clean W(100), one impact of a neutral 25 eV He atom, incidence: normal, impact parameters: 0.70 Å (first-layer W) and 1.57 Å (W, 1.5 Å deep), slab temperature: 0 K, depth origin: topmost host atom, positive downward by r²SCAN molecular dynamics (remark: one trajectory, not a mean) -> depth of the projectile (at 0.4 fs) -3.42 Å, depth of the projectile (at 2.2 fs) -2.77 Å, depth of the projectile (at 4.1 fs) -2.12 Å, depth of the projectile (at 6 fs) -1.47 Å, depth of the projectile (at 8.1 fs) -0.84 Å, depth of the projectile (at 8.6 fs) -0.75 Å